Simulation summary

At the MACE-MPA-0 (machine-learned potential) level, a neutral Nb vacancy in ZrNb2TaSi8 (space group C222) (36-atom cell, from the pure elements) shows an E_f of 3.66 eV. At the DFT (PBEsol) level, a neutral C vacancy (site 1 of 5) in SnSi4C5 (space group Cm) (30-atom cell, from the pure elements) shows an E_f of 4.46 eV.